Calculated properties

At the r2SCAN level, a hydroxyl's H at interstitial H (charge -1; with two electrons trapped on metals) in amorphous InZnO_x (In/Zn = 1/1) (remark: such values missed their lab check, which had only other elements; a learned potential made the glass; most sites may ionize in a larger cell; some sites aren't minima in HSE06; most sites include a lasting rearrangement of the glass; most sites are probably less stable than at charge +1) shows a size of the quadrupole coupling C_Q of ²H (mean over 30 sites) of 0.232 MHz, a size of the quadrupole coupling C_Q of ²H (lowest of 30 sites) of 0.132 MHz, a size of the quadrupole coupling C_Q of ²H (highest of 30 sites) of 0.292 MHz, a scatter (1σ) of the size of the quadrupole coupling C_Q of ²H (over 30 sites) of 0.050 MHz, a size of the quadrupole coupling C_Q of ²H (mean over the 4 sites where its O is bonded to 2 In) of 0.234 MHz and a size of the quadrupole coupling C_Q of ²H (mean over the 8 sites where its O is bonded to 2 In and 1 Zn) of 0.218 MHz.
At the rev-vdW-DF2//r2SCAN+rVV10 level, the removal of one surface atom as Si(g) on 4H-SiC(11-20), clean before adsorbing 3.7 S nm⁻² (periodic surface cell, 1.07 nm² in area) (remark: not checked against measurements; an upper bound) shows a removal energy (at the easiest site found, with any ligands taken from the surface) of 8.04 eV.
According to HSE06 on r2SCAN geometries, an O atom (bonded to 1 Ga and 2 Zn; 2.67 Å from the defect) at an O vacancy holding one H (charge +1; as H on metal; the missing O was bonded to 2 In and 1 Ga; nearest metals Ga at 1.9 Å, In at 1.9 Å, In at 2.5 Å, Ga at 2.9 Å and Zn at 3.0 Å) in amorphous In-Ga-Zn-O (In:Ga:Zn = 2:3:1) (remark: such values missed their lab check; a learned potential made the glass) has a quadrupole coupling C_Q of ¹⁷O of 5.96 MHz.
At the optB88-vdW//rev-vdW-DF2 level, Al(N(CH<sub>3</sub>)<sub>2</sub>)2F* on D0₂₃-ZrAl<sub>3</sub>(110) (Al-terminated) (remark: the same calculation in rev-vdW-DF2 missed its lab check on binding energies) shows a harmonic free energy of adsorption at 10 Pa (200 °C) of -1.54 eV, a harmonic free energy of adsorption at 10 Pa (300 °C) of -1.22 eV and a harmonic free energy of adsorption at 10 Pa (400 °C) of -0.90 eV.
According to r2SCAN+rVV10//rev-vdW-DF2, Ni(cyclo[C(CHCH3)CHCHCHCH])(EtCp) adsorbed on Ni/Si-terminated NiSi(111) precovered with 1.3 (EtCp) per nm² (slab area 1.54 × 10⁻¹⁴ cm² per cell) (remark: the same calculation in rev-vdW-DF2 missed its lab check on clean surfaces) has a formation energy (against Ni(s), CH4(g) and H2(g)) of 14.30 eV.
At the HSE06 on r2SCAN geometries level, In-site Cd in the core of the 90° In-core Shockley partial in InP (indium phosphide) (space group No. 216) (Burgers vector 1/6⟨112⟩, line along ⟨110⟩, glide plane (111), core structure: glide set, with the double-period reconstruction, one defect per 16.7 Å of line) (remark: the same calculation in r2SCAN missed its lab check in Si; includes the potential of a charged line, which depends on the cell) shows a binding energy to the dislocation (positive if they attract, Fermi level 0.82 eV above the valence band) of 0.79 eV and a binding energy to the dislocation (positive if they attract, Fermi level 1.35 eV above the valence band) of 0.01 eV.
According to PBEsol at r2SCAN's lattice, the N<sub>i</sub>–N<sub>i</sub> pair in wurtzite aluminum nitride (space group No. 186) (charge +2, Cs symmetry, local vibrational mode: the 3rd highest of 4, mainly a stretch of N-N) has a harmonic wavenumber of 1179 cm-1.
According to PBEsol ΔSCF on r2SCAN geometries, the Ge<sub>La</sub>–Ge<sub>La</sub> pair in hexagonal lanthanum oxide (space group No. 164) (charge -2, on the O site with 4 La at 2.37 to 2.45 Å, atom: Ge with 3 O at 1.93 to 1.95 Å, part of the defect) (remark: such values missed their lab check) has a core-level Ge 2p binding-energy shift (relative to Ge on La's site at charge +1) of -1.26 eV.
At the HSE06 level, silicon substituted for carbon near the interface of SiO<sub>2</sub> with the (1-100) face of 4H-SiC (4-fold Si-coordinated site in 4H-SiC, 5.6 Å away from interface 2) (remark: one site in one model; this method missed its lab check) shows a transition level above valence band of 4H-SiC (+1/0) of 0.34 eV, a transition level below conduction band of 4H-SiC (+1/0) of 2.79 eV, a transition level above valence band of amorphous SiO2 (+1/0) of 2.83 eV and a transition level below conduction band of amorphous SiO2 (+1/0) of 4.64 eV.
At the HSE06 level, the Ge<sub>Zr</sub>–Nb<sub>Zr</sub> pair in m-zirconia (charge 0, spin 1/2, about C1 symmetry, nucleus: O with 1 Ge at 1.84 Å and 2 Zr at 2.12 to 2.16 Å, 1.84 Å from the atom with the most spin) (remark: this charge is never the stable one) shows a net p spin on the atom (in its PAW sphere) of 0.065 electrons.
At the HISS level, N<sub>O</sub> in ordered Hf<sub>0.5</sub>Zr<sub>0.5</sub>O<sub>2</sub> (space group No. 7) (O site, 1 Hf + 2 Zr neighbours at a mean 2.11 Å, net moment 0 μB at charge +3 and 1 μB at charge +2, metastable form at charge +2) (remark: it has rearranged away from the named sites; a lower electronic state was found; one vibration describes it poorly; such values missed their lab check) shows a Huang Rhys factor (charge +3, from the geometry of charge +2) of 34, an effective phonon energy (charge +3, along the +3/+2 configuration coordinate) of 79 meV, a Huang Rhys factor (charge +2, from the geometry of charge +3) of 100 and an effective phonon energy (charge +2, along the +3/+2 configuration coordinate) of 36 meV.
According to rev-vdW-DF2//r2SCAN+rVV10, the reaction W(CO)5* → W(CO)5(g) at the added W atom (originally bonded to 4 W) on W(110) with an adatom (1.77 nm² cell) (remark: not checked against measurements; a state may be metastable) has a desorption energy of the etch product of 5.98 eV.
According to rev-vdW-DF2//r2SCAN+rVV10, SiHMe3 adsorbed on GaN(0001), with OH on three in four of the top Ga atoms and H2O on the rest (molecularly adsorbed at 0.95 per nm²) (remark: not checked against measurements; the slab has an unscreened polarization field; the surface is metastable, as it has a lower form) has an adsorption energy (negative if bound) of -0.30 eV.
At the HISS level, V_O near the a-ZrO<sub>2</sub>/a-SiO<sub>2</sub> interface (at a depth of 4.1 Å in amorphous SiO<sub>2</sub> from interface 2, 2-fold coordinated by Si) (remark: one site in one model; not converged with the cell's size; the same calculation in HSE06 missed its lab check) shows a transition level above valence band of amorphous ZrO2 (+2/0) of 2.73 eV.
At the LAK on r2SCAN geometries level, F-43m InP containing 3.1×10²⁰ cm⁻³ of Al_In defects (1.56% of In sites) (periodic doping, neutral charge state, lattice vectors held at pristine r2SCAN+rVV10 values, SOC off) (remark: not checked against measurements) shows a band velocity relative to the undoped band's (corrected for the array's band folding, conduction band, at the level that one electron per dopant would reach) of 0.99, a spectral weight kept by the unfolded band (conduction band, at the level that one electron per dopant would reach) of 99 %, a share of the band on Al (conduction band, at the level that one electron per dopant would reach) of 0.6 % and a share of the band on the replaced atom before doping (conduction band, at the level that one electron per dopant would reach) of 0.9 %.
At the PBEsol ΔSCF on r2SCAN+rVV10 geometries level, a surface Hf atom (bonded to 6 O, and to O of the adsorbate; 1.4 Å below the adsorbate-free surface's top heavy atom; one of 2 alike) beside the adsorbed product of the step CCTBA → CO* + C11H10Co2O5* (CCTBA dissociates at its Co-C bond) on bare monoclinic HfO2(-111) (coverage 0.76 per nm²) (remark: its lab check passed, but had no case like this; the product may have lower forms; less sure for a transition metal in a compound) shows a core-level Hf 4f7/2 binding-energy shift (relative to the substrate's own line) of 0.13 eV.